First-principles data

When the elementary step SiFI2* + * → SiFI* + I* on tetragonal MoSi2(112) with Si termination is calculated with harmonic transition-state theory on r2SCAN+rVV10//rev-vdW-DF2 (remark: the same calculation in rev-vdW-DF2 missed its lab check on barriers), the log10 of the forward rate constant in s⁻¹ (200 °C) is 11.9, the log10 of the forward rate constant in s⁻¹ (300 °C) is 12.0, the log10 of the forward rate constant in s⁻¹ (400 °C) is 12.1 and the log10 of the backward rate constant in s⁻¹ (300 °C, per site at unit coverages) is 8.8.
When H2(ads) + Br(ads) → HBr(ads) + H(ads) on Si-terminated tetragonal WSi2(112) is calculated with harmonic transition-state theory on optB88-vdW//rev-vdW-DF2 (remark: the same calculation in rev-vdW-DF2 missed its lab check on barriers), the log10 of the forward rate constant in s⁻¹ (200 °C, per site at unit coverages) is -1.8, the log10 of the forward rate constant in s⁻¹ (300 °C, per site at unit coverages) is 0.1, the log10 of the forward rate constant in s⁻¹ (400 °C, per site at unit coverages) is 1.4 and the log10 of the backward rate constant in s⁻¹ (300 °C, per site at unit coverages) is 9.9.
When BHF(a) → BH(a) + F(a) on the Mo(110) facet is calculated with harmonic transition-state theory on RPBE//rev-vdW-DF2, the log10 of the forward rate constant in s⁻¹ (200 °C) is -0.9, the log10 of the forward rate constant in s⁻¹ (300 °C) is 1.4, the log10 of the forward rate constant in s⁻¹ (400 °C) is 3.1 and the log10 of the backward rate constant in s⁻¹ (300 °C, per site at unit coverages) is 4.3.
We ran harmonic transition-state theory on RPBE//rev-vdW-DF2 on the reaction CO* → C* + O* on Ni-terminated δ-Ni2Si(100) (axes b < a < c) (remark: the surface itself rearranges; a much lower path may exist) and found that its log10 of the forward rate constant in s⁻¹ (200 °C) is -17.1, its log10 of the forward rate constant in s⁻¹ (300 °C) is -12.1, its log10 of the forward rate constant in s⁻¹ (400 °C) is -8.7, its log10 of the backward rate constant in s⁻¹ (300 °C, per site at unit coverages) is 3.2 and its log10 of the reaction probability per collision from the gas (300 °C) is -15.0.